First-principles data

Crystal; Symmetry; System; Functional; Remark; Result
CdPbSe2; Pmn21; (100) surface plane, 8.1 Å thick film; PET-OMat-S (machine-learned potential); -; surface formation energy 0.14 J m⁻²
Ca3Ag3P2As; P-62m; -; PBEsol; doubtful; "elastic stiffness constant C44 50.18 GPa; Poisson's ratio νH in the Hill approximation 0.247; longitudinal sound speed in the polycrystalline material 5.008 km/s; transverse wave speed cT in a polycrystalline solid 2.903 km/s; elastic Debye temperature θD 355.4 K"